Formula; Symmetry; System; Functional; Remark; Result
isolated neutral Rb–Pb atom pair; -; lowest electronic state found, spin-unrestricted; scalar-relativistic PBE0; unlike r2SCAN's; excess of α over β electrons at an interatomic distance of 0.6 Å 3
amorphous InGaZnO4 (cooled at 3 K/ps); -; "In atom (with a share of the trapped electrons; neighbours O at 2.09, 2.13, 2.16, 2.23 and 2.38 Å; nearest metal In at 2.88 Å; 2.01 Å from the defect) at an O vacancy (charge 0; the missing O was bonded to 3 In; nearest metals In at 1.9 Å, In at 2.0 Å, In at 2.1 Å, Zn at 2.9 Å and Ga at 3.4 Å)"; LAK on r2SCAN geometries; "such values missed their lab check, which had only other elements; a learned potential made the glass"; "quadrupole coupling constant C_Q of ¹¹⁵In -124 MHz; electric-field-gradient (EFG) asymmetry η 0.57"
W; Im-3m; Os on W's site at the top of the slip by 1/2[11-1] on (112); r2SCAN; -; "Bader charge on Os at the site closest to the fault plane -1.12 e; nearest-neighbour distance of Os at the site closest to the fault plane 2.648 Å; Bader charge of Os far from the fault -1.16 e; dNN(Os) far from the fault 2.75 Å; ΔV_rel at a site remote from the fault plane -1.6 Å^3"
gaseous methylsilane (SiH3Me); -; Si atom (bonded to 3 H and C), isolated molecule; r2SCAN ΔSCF on r2SCAN+rVV10 geometries; -; "binding energy Eb of the silicon 2p3/2 level with respect to the vacuum level on a scale anchored to one measured peak 106.65 eV; Si 2p3/2 BE shift from Si with 4 bonded H neighbors in SiH₄ vapor -0.45 eV; ΔBE_initial(Si 2p3/2) vs. Si bonded to 4 H in SiH₄(g) -0.25 eV; Si 2p3/2 final-state shift (screening part only) vs. Si bonded to 4 H in SiH₄(g) -0.20 eV"
a single Ru adatom on Si(100)-(2×1), with one F on each dimer atom; -; including any reaction with the surface; r2SCAN+rVV10; "this method missed its lab check; an atom lies within the surface; it reacts with the surface, and a lower structure may well be missing"; adatom adsorption energy vs. free atom, sign chosen so that positive means bound 4.98 eV
isolated neutral Al–I atom pair; -; lowest electronic state found; scalar-relativistic r2SCAN; -; "energy of the second-lowest electron configuration found relative to the lowest at r = 1 Å 0.64 eV; energy of the second-lowest electron configuration found relative to the lowest at r = 1.1 Å 0.85 eV"
Ru(0001), with a quarter layer of O in hcp hollows (2×2); -; "N atom (bonded to 2 H and C, and to Ru of the surface; donating 2 H bonds to O) of intact adsorbed tBuNH2, coverage 0.99 per nm²"; r2SCAN+rVV10; -; "nitrogen–hydrogen bond length 1.02 Å; nitrogen–carbon bond length 1.51 Å; N–Ru bond length to the surface 2.25 Å; shortest H···O distance as hydrogen-bond donor 2.24 Å; vertical distance above the highest heavy atom of the adsorbate-free surface 1.1 Å"
gas-phase dissociative ionization e⁻ + RuMe → Ru + CH3⁺ + 2 e⁻; -; -; r2SCAN-D4//ωB97X-D3(BJ); "not checked against measurements; an atom's spin-orbit lowering may be too small"; thermochemical threshold at 0 K 12.38 eV
aqueous conversion of [Hf(HO2)2(OH)2(H2O)2] (pentagonal bipyramidal, singlet, ligand bound by 2 O and 1 OH, protonated at O and coordinated O) to [Hf(HO2)(O2)(OH)(H2O)2] (pentagonal bipyramidal, singlet, ligand bound by 3 O and 1 OH, protonated at coordinated O); -; "balanced by liquid water; ligand, in any protonation state: peroxide"; ωB97M-V/SMD//B3LYP-D4 with 12 explicit outer waters and a learned potential's vibrations; "not checked against measurements; unsure by about 10 kJ/mol"; standard Gibbs energy change (ΔG°, 25 °C) 3.0 kJ mol⁻¹
the reaction MoO2Cl2* → MoO2Cl* + Cl* on Mo(110) precovered with 5.3 Cl per nm²; -; 1.12 nm² cell; harmonic transition-state theory on optB88-vdW//rev-vdW-DF2; "the same calculation in rev-vdW-DF2 missed its lab check on clean surfaces' barriers; the layer rearranges into a higher form than its reference, and a lower one may exist; an adsorbed state may be short-lived; it may split as it lands; may be too fast, as any rise to the separated fragments isn't counted"; "decadic logarithm of the forward rate coefficient in s⁻¹ at 200 °C 10.7; decadic logarithm of the forward rate coefficient in s⁻¹ at 300 °C 11.1; decadic logarithm of the forward rate coefficient in s⁻¹ at 400 °C 11.3"
the gas-phase reaction Ti(iBu)Cl3 → TiCl3 + iBu; -; -; a collision-limit estimate on ωB97M-V//PBE0-D3(BJ); "not checked against measurements; unsure, as CCSD(T) disagrees"; "log10 of an upper bound on the high-pressure rate constant in s⁻¹ at 200 °C -2.0; log10 of an upper bound on the high-pressure rate constant in s⁻¹ at 300 °C 1.8; log10 of an upper bound on the high-pressure rate constant in s⁻¹ at 400 °C 4.5"
amorphous SiBCN with 8% H (modelled as Si28B24N54C8H10); -; reaction B-N + H2O → B-OH + H-N of one molecule with one B-N bond, at one 1.46 Å bond picked for a low transition state, with the attacked B bonded to 2 N and 1 C, and the leaving N to 1 B and 2 Si at angles of 109° and 114° to the bond; r2SCAN+rVV10; "the glass is a bond-switching model; this glass's gap and easiest reactions may be those of defects; the attacked bond doesn't fully break"; "ZPE correction to the barrier measured from the separated reactants (free gas and empty glass) -0.01 eV; ΔE_ZPE for the reaction (starting from the free gas and the empty glass) 0.12 eV"
gas-phase dissociative electron attachment e⁻ + GeCl3(StBu) → GeCl2(StBu)⁻ + Cl; -; -; B2GP-PLYP-D3(BJ)//ωB97X-D3(BJ); not checked against measurements; thermochemical threshold at 0 K 0.50 eV
a regular Si-Si bond near the interface of Si4O5N2 on Si(001); -; 1.0 Å into the Si from interface 1, total charge 0, reaction: Si-Si + H2O → Si-OH + H-Si; HISS; "one path at one site in one model; not checked against measurements"; "activation energy of the forward reaction 2.32 eV; barrier height for the reverse reaction 2.07 eV; energy of the final state relative to the initial state 0.25 eV"
α-cristobalite SiO₂(101) surface with 4.9 NH₂ groups per nm²; -; HfCl4 adsorbed, 1.63 nm² cell; transition-state theory on ωB97M-V//r2SCAN+rVV10; "not checked against measurements; the slab has a lower form; the surface is metastable, as it has a lower form"; "Arrhenius activation energy for molecular desorption (250 °C) 1.73 eV; log10 of the rate coefficient for molecular desorption in s⁻¹ at 150 °C -3.0; log10 of the rate coefficient for molecular desorption in s⁻¹ at 250 °C 0.9; log10 of the rate coefficient for molecular desorption in s⁻¹ at 350 °C 3.6; log10 of the rate coefficient for molecular desorption in s⁻¹ at 450 °C 5.5"
vacancy-compensated Y-doped Pca2₁ Hf₀.₅Zr₀.₅O₂, Y on 6.25% of cation sites and vacancies on 1.56% of O sites; -; (001) film at +1% biaxial strain, one quasi-random Hf15Zr15Y2O63 cell, single domain, axis 1 the long one and 3 along the polarization as counted from fluorite; r2SCAN; not checked against measurements; "second-order elastic constant C44 83 GPa; second-order elastic constant C55 68 GPa; second-order elastic constant C66 103 GPa"